## C on O's site with added H near the interface of amorphous Al2O3 on amorphous InGa3Zn2O8, 1.0 Å into the amorphous InGa3Zn2O8 from interface 1
DFT (r2SCAN) results
remark: one site in one model; includes a wider rearrangement of the stack; an unsure charge correction; the passivant doesn't stay bonded at the defect; its depth differs with its charge; not checked against measurements
binding energy relative to interstitial H 5.5 Å into amorphous InGa3Zn2O8, bound positive, Fermi level at the amorphous InGa3Zn2O8 valence band edge: -0.03 eV
EB, positive when bound, relative to interstitial H 5.5 Å deep in amorphous InGa3Zn2O8, EF at the centre of the amorphous InGa3Zn2O8 gap: -0.03 eV
binding energy (positive if bound) relative to interstitial H 5.5 Å into the amorphous InGa3Zn2O8, Fermi level at the CBM of amorphous InGa3Zn2O8: -0.03 eV